Calculated properties

compound	system	method	remark	result
amorphous HfO$_2$ with 6.7×10¹⁴ OH/cm²	reaction O-H* + HfCp(NMe2)3 → O-Hf(C5H5)(NMe2)2* + HNMe2 (HfCp(NMe2)3 = (cyclopentadienyl)tris(dimethylamido)hafnium) at a full inhibitor layer of 3-hexyne (bound by hexyne + H* → C6H11*; 2.5 per nm²), less one molecule per cell,, lateral cell area 1.19 nm², under 10 Pa of gas	transition-state theory on r²SCAN+rVV10	not checked against measurements; one patch of a glass that a learned potential made; with estimated vibrations	Arrhenius activation energy E$_a$ with the adsorbed state as initial state, T = 250 °C 0.66 eV; log10 A (s⁻¹), reaction from the adsorbed state, 250 °C 11.4; log10 k$_{fwd}$ (k$_{fwd}$ in s⁻¹, adsorbed reactant) at 250 °C 5.1; decadic logarithm of the reaction probability per incident molecule at 250 °C -4.7
bare tungsten(110)	reaction HfCp(NMe2)3 → C11H22HfN3* + H* (by C-H scission; HfCp(NMe2)3 = (cyclopentadienyl)tris(dimethylamido)hafnium) at a full inhibitor layer of 1-hexyne (bound by BuCCH → C6H9* + ½ H2; 5.4 per nm²), less one molecule per cell,, lateral cell area 1.48 nm², under 10 Pa of gas	transition-state theory on rev-vdW-DF2//r²SCAN+rVV10	not checked against measurements; an unconfirmed saddle; with estimated vibrations	Arrhenius activation energy E$_a$ with the adsorbed state as initial state, T = 250 °C 2.49 eV; log10 k$_{fwd}$ (k$_{fwd}$ in s⁻¹, adsorbed reactant) at 250 °C -15.8; decadic logarithm of the reaction probability per incident molecule at 250 °C -31.0
amorphous Al2O3 with 7.2 OH per nm²	reaction O-H* + AlMe3 → O-AlMe2* + CH4 (AlMe3 = trimethylaluminium) at a full inhibitor layer of acetic acid (bound by AcOH + OH* → C2H3O2* + H2O; 5.4 per nm²), less one molecule per cell,, 1.11 nm² cell, gas at 10 Pa	transition-state theory on HSE06-D3(BJ)//r²SCAN+rVV10	not checked against measurements; an unconfirmed saddle; one patch of a glass that a learned potential made; the reference layer relaxed to a lower form; the slab has a lower form; with estimated vibrations	Arrhenius activation energy E$_a$ with the adsorbed state as initial state, T = 250 °C 1.08 eV; log10 k$_{fwd}$ (k$_{fwd}$ in s⁻¹, adsorbed reactant) at 250 °C 2.7; log10(k_−1/s⁻¹) for the reverse step at 250 °C -7.2; decadic logarithm of the reaction probability per incident molecule at 250 °C -2.7
amorphous TiO$_2$ with 4.1×10¹⁴ OH/cm²	reaction O-H* + Hf(NMe2)4 → O-Hf(NMe2)3* + HNMe2 (Hf(NMe2)4 = tetrakis(dimethylamido)hafnium) at a full inhibitor layer of pyridine (bound by pyridine + H* → C5H6N*; 1.4 per nm²), lateral cell area 1.46 nm², under 10 Pa of gas	transition-state theory on HSE06-D3(BJ)//r²SCAN+rVV10	not checked against measurements; from a constrained structure, not a true saddle; one patch of a glass that a learned potential made; the reference layer relaxed to a lower form; with estimated vibrations	Arrhenius activation energy E$_a$ with the adsorbed state as initial state, T = 250 °C 0.56 eV; log10 k$_{fwd}$ (k$_{fwd}$ in s⁻¹, adsorbed reactant) at 250 °C 7.7; decadic logarithm of the reaction probability per incident molecule at 250 °C 0.0
Si0.5Ge0.5(100), with OH on each dimer's Si and H on its Ge, on alternate sides of the row	reaction O-H* + SiMe3(NMe2) → O-SiMe3* + HNMe2 (SiMe3(NMe2) = (dimethylamino)trimethylsilane), lateral cell area 1.22 nm², under 10 Pa of gas	transition-state theory on ωB97M-V//r²SCAN+rVV10	r2SCAN+rVV10 missed its lab check on sticking probabilities; one random arrangement of the alloy	Arrhenius activation energy E$_a$ with the adsorbed state as initial state, T = 250 °C 0.52 eV; log10 k$_{fwd}$ (k$_{fwd}$ in s⁻¹, adsorbed reactant) at 250 °C 6.6; log10(k_−1/s⁻¹) for the reverse step at 250 °C 0.7; decadic logarithm of the reaction probability per incident molecule at 250 °C -4.3
bare Ru(0001)	reaction RuO4 → RuO3* + O* at a full inhibitor layer of 2,2,6,6-tetramethyl-3,5-heptanedione (enol) (bound by Hthd → C11H19O2* + ½ H2; 1.9 per nm²), 1.57 nm² cell, gas at 10 Pa	transition-state theory on r²SCAN+rVV10	not checked against measurements; from a constrained structure, not a true saddle; the adsorbed precursor is ionized, so this holds only at about one per cell; the inhibitors move aside, over an unknown barrier; the top may be a constrained point on the way into the layer; with estimated vibrations	Arrhenius activation energy E$_a$ with the adsorbed state as initial state, T = 250 °C 0.14 eV; log10 A (s⁻¹), reaction from the adsorbed state, 250 °C 12.1; log10 k$_{fwd}$ (k$_{fwd}$ in s⁻¹, adsorbed reactant) at 250 °C 10.7
bare TiN(100) slab	reaction [C4H7O]* + MoCl5 → Cl* + [C4H7O]MoCl4* at a full inhibitor layer of butanal (bound by butanal → C4H7O* + ½ H2; 5.6 per nm²), lateral cell area 1.78 nm², under 10 Pa of gas	transition-state theory on optB88-vdW//r²SCAN+rVV10	not checked against measurements; each molecule is taken to wait as the bound ion; from a constrained structure, not a true saddle; the adsorbed precursor is ionized, so this holds only at about one per cell; the top may be a constrained point on the way into the layer; with estimated vibrations	Arrhenius activation energy E$_a$ with the adsorbed state as initial state, T = 400 °C 1.64 eV; log10 k$_{fwd}$ (k$_{fwd}$ in s⁻¹, adsorbed reactant) at 400 °C -0.1
amorphous WO$_3$ with 4.1 OH/nm² (model of the native oxide on W)	reaction OH* + AcOH → OAc* + H2O (AcOH = acetic acid), lateral cell area 1.46 nm², under 10 Pa of gas	transition-state theory on r²SCAN+rVV10	this method missed its lab check on sticking probabilities; from a constrained structure, not a true saddle; one patch of a glass that a learned potential made; with estimated vibrations	Arrhenius activation energy E$_a$ with the adsorbed state as initial state, T = 250 °C 1.21 eV; log10 A (s⁻¹), reaction from the adsorbed state, 250 °C 14.1; log10 k$_{fwd}$ (k$_{fwd}$ in s⁻¹, adsorbed reactant) at 250 °C 2.4; decadic logarithm of the reaction probability per incident molecule at 250 °C -5.3
amorphous SiO$_2$ with 4.1×10¹⁴ OH/cm²	reaction O-H* + HfCp2Me2 → O-Hf(C5H5)2Me* + CH4 (HfCp2Me2 = bis(cyclopentadienyl)dimethylhafnium) at a full inhibitor layer of (dimethylamino)trimethylsilane (bound by SiMe3(NMe2) + H* → SiC3H9* + C2H7N; 2.8 per nm²), lateral cell area 1.45 nm², under 10 Pa of gas	transition-state theory on HSE06-D3(BJ)//r²SCAN+rVV10	not checked against measurements; an upper limit; from a constrained structure, not a true saddle; one patch of a glass that a learned potential made; the slab has a lower form; the true top may be higher; with estimated vibrations	Arrhenius activation energy E$_a$ with the adsorbed state as initial state, T = 250 °C 2.60 eV; log10 k$_{fwd}$ (k$_{fwd}$ in s⁻¹, adsorbed reactant) at 250 °C -13.0; decadic logarithm of the reaction probability per incident molecule at 250 °C -25.6
bare copper(111)	reaction Hf(NEtMe)4 → C12H31HfN4* + H* (by C-H scission; Hf(NEtMe)4 = tetrakis(ethylmethylamido)hafnium), lateral cell area 1.48 nm², under 10 Pa of gas	transition-state theory on r²SCAN+rVV10	this method missed its lab check on sticking probabilities; with estimated vibrations	Arrhenius activation energy E$_a$ with the adsorbed state as initial state, T = 250 °C 0.46 eV; log10 A (s⁻¹), reaction from the adsorbed state, 250 °C 13.6; log10 k$_{fwd}$ (k$_{fwd}$ in s⁻¹, adsorbed reactant) at 250 °C 9.2; log10(k_−1/s⁻¹) for the reverse step at 250 °C 10.0; decadic logarithm of the reaction probability per incident molecule at 250 °C 0.0
amorphous Si$_2$N$_2$O surface model with NH$_2$, OH and NH groups at respective areal densities of 1.7, 3.4 and 3.4 nm⁻²	reaction O-H* + SiHCl3 → O-SiHCl2* + HCl, lateral cell area 1.18 nm², under 10 Pa of gas	transition-state theory on HSE06-D3(BJ)//r²SCAN+rVV10	r2SCAN+rVV10 missed its lab check on sticking probabilities; includes a surface proton's move; its edge-sharing tetrahedra may be unusually reactive; one patch of a glass that a learned potential made; the slab has a lower form	Arrhenius activation energy E$_a$ with the adsorbed state as initial state, T = 250 °C 0.23 eV; log10 k$_{fwd}$ (k$_{fwd}$ in s⁻¹, adsorbed reactant) at 250 °C 10.2
NH$_2$/NH-terminated amorphous Si$_3$N$_4$ (4.3 NH$_2$/nm², 4.3 NH/nm²)	reaction Mo(cht)(CO)3 → Mo(cht)(CO)2* + CO (Mo(cht)(CO)3 = tricarbonyl(cycloheptatriene)molybdenum) at a full inhibitor layer of butanal (bound by butanal → C4H8O*; 0.9 per nm²), lateral cell area 1.16 nm², under 10 Pa of gas	transition-state theory on optB88-vdW//r²SCAN+rVV10	not checked against measurements; an unconfirmed saddle; its edge-sharing tetrahedra may be unusually reactive; one patch of a glass that a learned potential made; the slab has a lower form; with estimated vibrations	Arrhenius activation energy E$_a$ with the adsorbed state as initial state, T = 250 °C 1.36 eV; log10 k$_{fwd}$ (k$_{fwd}$ in s⁻¹, adsorbed reactant) at 250 °C -0.6; log10(k_−1/s⁻¹) for the reverse step at 250 °C 6.2; decadic logarithm of the reaction probability per incident molecule at 250 °C -9.1
hydroxylated m-ZrO$_2$(-111) with 4.5 bridging OH/nm²	reaction MoCl5 → MoCl4* + Cl* at a full inhibitor layer of trimethoxy(propyl)silane (bound by Si(nPr)(OMe)3 + H* → SiC5H13O2* + CH4O; 2.3 per nm²), lateral cell area 1.33 nm², under 10 Pa of gas	transition-state theory on rev-vdW-DF2//r²SCAN+rVV10	not checked against measurements; a higher saddle may lie on the way; from a constrained structure, not a true saddle; with estimated vibrations	Arrhenius activation energy E$_a$ with the adsorbed state as initial state, T = 400 °C 2.99 eV; log10 k$_{fwd}$ (k$_{fwd}$ in s⁻¹, adsorbed reactant) at 400 °C -10.0; decadic logarithm of the reaction probability per incident molecule at 400 °C -24.7
native cobalt oxide, modelled as wurtzite CoO(0001) with 5.7 bridging OH/nm²	reaction O-H* + Ru(tmm)(CO)3 → O-Ru(CO)3(tmm·H)* (Ru(tmm)(CO)3 = tricarbonyl(trimethylenemethane)ruthenium) at a full inhibitor layer of acetylacetone (enol) (bound by Hacac + OH* → C5H7O2* + H2O; 2.8 per nm²), lateral cell area 1.40 nm², under 10 Pa of gas	transition-state theory on HSE06-D3(BJ)//r²SCAN+rVV10	not checked against measurements; from a constrained structure, not a true saddle; other bonds change too; with estimated vibrations	Arrhenius activation energy E$_a$ with the adsorbed state as initial state, T = 250 °C 2.48 eV; log10 k$_{fwd}$ (k$_{fwd}$ in s⁻¹, adsorbed reactant) at 250 °C -10.9; log10(k_−1/s⁻¹) for the reverse step at 250 °C -5.9; decadic logarithm of the reaction probability per incident molecule at 250 °C -24.5
bare platinum(111)	reaction RuCpEt(CO)2 → C9H9O2Ru* + H* (by C-H scission; RuCpEt(CO)2 = dicarbonyl(cyclopentadienyl)(ethyl)ruthenium), lateral cell area 1.07 nm², under 10 Pa of gas	transition-state theory on r²SCAN+rVV10	this method missed its lab check on sticking probabilities; its electronic state is in doubt; with estimated vibrations	Arrhenius activation energy E$_a$ with the adsorbed state as initial state, T = 250 °C 0.46 eV; log10 A (s⁻¹), reaction from the adsorbed state, 250 °C 12.5; log10 k$_{fwd}$ (k$_{fwd}$ in s⁻¹, adsorbed reactant) at 250 °C 8.0; log10(k_−1/s⁻¹) for the reverse step at 250 °C 7.3; decadic logarithm of the reaction probability per incident molecule at 250 °C 0.0
amorphous Ta$_2$O$_5$ with 4.7×10¹⁴ OH/cm²	reaction O-H* + RuCp2 → O-Ru(C5H5)* + CpH (RuCp2 = bis(cyclopentadienyl)ruthenium), lateral cell area 1.27 nm², under 10 Pa of gas	transition-state theory on rev-vdW-DF2//r²SCAN+rVV10	this method missed its lab check on sticking probabilities; one patch of a glass that a learned potential made; the slab has a lower form	Arrhenius activation energy E$_a$ with the adsorbed state as initial state, T = 250 °C 1.30 eV; log10 k$_{fwd}$ (k$_{fwd}$ in s⁻¹, adsorbed reactant) at 250 °C -0.4; log10(k_−1/s⁻¹) for the reverse step at 250 °C 9.2; decadic logarithm of the reaction probability per incident molecule at 250 °C -11.8